DFT results

PBEsol gives tetragonal BaAl4 (I4/mmm, no. 139) (+1.5% equibiaxial strain in (001), other strain components zero) a DOS within ~0.2 eV of EF of 0.295 states/eV per atom, a strain energy of 3.710 meV per atom and a ⟨σ∥⟩ (tension positive) of 1.678 GPa.

r2SCAN predicts that tetragonal Hf2Ir2CoNiAl2 (P-4m2, no. 115) (uniaxial [100] strain of +1%) has a DOS within ~0.2 eV of EF of 0.413 states/eV per atom, a spin polarization ratio near the Fermi energy of 32.43 %, a maximum site-projected spin moment of 1.423 μ_B, a strain energy of 1.041 meV per atom and a tension-positive uniaxial stress of 2.003 GPa.

LDA gives tetragonal Co4Al3Si (P4/mmm, no. 123) (at 2.5 gigapascals) a DOS within ~0.2 eV of EF of 0.639 states/eV per atom, a spin polarization ratio near the Fermi energy of 5.87 % and a maximum site-projected spin moment of 0.261 μ_B.

LDA gives CrPt (Pmma) (remark: not the ground state; doubtful) a DOS within ~0.2 eV of EF of 0.921 states/eV per atom and an average Fermi velocity of 2.806 10⁵ m/s.

PBEsol+SOC predicts that cubic MoCoIrGe (F-43m, no. 216) has a DOS within ~0.2 eV of EF of 0.747 states/eV per atom.

TM gives hexagonal Ta6GaSi (P-6m2, no. 187) a DOS within ~0.2 eV of EF of 1.196 states/eV per atom.

AM05 gives rhombohedral Sc4AgZn2In (R-3m, no. 166) a DOS within ~0.2 eV of EF of 0.889 states/eV per atom.

PBEsol gives hexagonal ZrCo2Sb (P63/mmc, no. 194) a DOS within ~0.2 eV of EF of 0.890 states/eV per atom, an arithmetic mean of the Voigt and Reuss shear moduli of 81.10 GPa, a modulus of elasticity (Hill average) of 211.5 GPa, an elastic tensor component C11 of 310.0 GPa, an elastic tensor component C12 of 146.4 GPa and an elastic tensor component C13 of 116.0 GPa.

r2SCAN predicts that rhombohedral Ag2CuAl4 (R-3m, no. 166) has a DOS within ~0.2 eV of EF of 0.220 states/eV per atom.

PBEsol predicts that monoclinic Y3Sc3C2 (C2/m, no. 12) (C2/m ordering, 50% unlike pairs) has a DOS within ~0.2 eV of EF of 1.220 states/eV per atom and a relative energy vs. C2 ordering of -1.194 meV per atom.

LDA gives Sc4CGa2 (I4/mmm) (on the lattice of Y4CGa2) (remark: doubtful: the average over energy may be far from the value at the Fermi level itself, and can even change the other way) a DOS within ~0.2 eV of EF of 0.315 states/eV per atom.

HSE06 predicts that tetragonal Hf2Ti2MoIr3 (I-4m2, no. 119) ((001)-plane biaxial strain: +1%) (remark: doubtful: the average over energy may be far from the value at the Fermi level itself, and can even change the other way) has a DOS within ~0.2 eV of EF of 0.314 states/eV per atom.

BEEF-vdW gives monoclinic Ca2Au2Cu3 (C2/m, no. 12) (uniaxial [001] strain of -1.2%) a DOS within ~0.2 eV of EF of 0.320 states/eV per atom.

r2SCAN predicts that cubic TaPtCoZn (F-43m, no. 216) (remark: not the ground state) has a DOS within ~0.2 eV of EF of 0.190 states/eV per atom, an average Fermi velocity of 3.712 10⁵ m/s, a spin polarization ratio near the Fermi energy of 64.49 %, an arithmetic mean of the Voigt and Reuss shear moduli of 71.79 GPa, a modulus of elasticity (Hill average) of 193.2 GPa and an elastic tensor component C11 of 247.4 GPa.

optPBE-vdW gives tetragonal InBiSe2 (P4/mmm, no. 123) (remark: doubtful) a DOS within ~0.2 eV of EF of 0.464 states/eV per atom and an average Fermi velocity of 4.557 10⁵ m/s.

r2SCAN predicts that ZnMoCl6 (R-3) has a DOS within ~0.2 eV of EF of 0.297 states/eV per atom, a spin polarization ratio near the Fermi energy of 100 % and a maximum site-projected spin moment of 1.716 μ_B.

r2SCAN gives tetragonal Ni2AuZn (P4/mmm, no. 123) a DOS within ~0.2 eV of EF of 0.762 states/eV per atom, an average Fermi velocity of 3.098 10⁵ m/s, a spin polarization ratio near the Fermi energy of -70.03 %, an arithmetic mean of the Voigt and Reuss shear moduli of 67.55 GPa, a modulus of elasticity (Hill average) of 179.9 GPa and an elastic tensor component C11 of 234.9 GPa.

r2SCAN predicts that tetragonal La5Ag4Sn (P4/mmm, no. 123) (shear strain of +2.25% between the [110] and [001] directions) has a DOS within ~0.2 eV of EF of 0.895 states/eV per atom, a strain energy of 0.895 meV per atom and a τ of 0.448 GPa.

PBEsol predicts that monoclinic Ti2Ta2Nb2C3 (C2/m, no. 12) (uniaxial [100] strain of -1.5%) has a DOS within ~0.2 eV of EF of 0.445 states/eV per atom, a strain energy of 1.427 meV per atom and a tension-positive uniaxial stress of -2.340 GPa.

LDA predicts that trigonal HfTiVTe6 (P3m1, no. 156) ((0001)-plane biaxial strain: -1.6%) has a DOS within ~0.2 eV of EF of 0.563 states/eV per atom, a spin polarization ratio near the Fermi energy of 35.87 % and a maximum site-projected spin moment of 1.209 μ_B.

r2SCAN gives V8Ta (I4/mmm) (+1.5% biaxial strain in the (001) plane) a DOS within ~0.2 eV of EF of 1.562 states/eV per atom and a ⟨σ∥⟩ (tension positive) of 3.962 GPa.

r2SCAN gives monoclinic ordered Zr0.5Ti1.5CoSi (Pm, no. 6) (at the lattice parameters of ZrTi3Co2Ge2) a DOS within ~0.2 eV of EF of 0.906 states/eV per atom.

OFR2 gives Ag4Cu5 (I4/mmm) a DOS within ~0.2 eV of EF of 0.318 states/eV per atom.

TM gives orthorhombic MoPt2 (Immm, no. 71) a DOS within ~0.2 eV of EF of 0.608 states/eV per atom and an average Fermi velocity of 5.366 10⁵ m/s.

r2SCAN-L gives La3RuGa (Fmmm) a DOS within ~0.2 eV of EF of 0.730 states/eV per atom.

LDA gives orthorhombic Ni3AgCu2Al2 (Pmmm, no. 47) a DOS within ~0.2 eV of EF of 0.348 states/eV per atom.

vdW-DF-cx gives tetragonal FeCo2Pt (P4/mmm, no. 123) a DOS within ~0.2 eV of EF of 1.045 states/eV per atom, an average Fermi velocity of 3.148 10⁵ m/s, a spin polarization ratio near the Fermi energy of -43.09 % and a maximum site-projected spin moment of 2.703 μ_B.

AM05 gives tetragonal TiAu2 (I4/mmm, no. 139) (remark: doubtful: the smearing may have much effect on the result) a DOS within ~0.2 eV of EF of 0.715 states/eV per atom, a spin polarization ratio near the Fermi energy of 15.72 % and a maximum site-projected spin moment of 0.155 μ_B.

r2SCAN+D3(BJ) predicts that trigonal Zr3S4Te2 (P3m1, no. 156) (at 6 gigapascals) has a DOS within ~0.2 eV of EF of 0.236 states/eV per atom.

vdW-DF-C09 gives hexagonal Hf6RhSn2 (P-62m, no. 189) a DOS within ~0.2 eV of EF of 0.817 states/eV per atom.

rMS-RPBEl predicts that hexagonal Ru2Ge (P63/mmc, no. 194) has a DOS within ~0.2 eV of EF of 1.163 states/eV per atom, a spin polarization ratio near the Fermi energy of -46.69 % and a maximum site-projected spin moment of 0.845 μ_B.

PBEsol predicts that hexagonal MoPt5 (P-62m, no. 189) has a DOS within ~0.2 eV of EF of 1.186 states/eV per atom.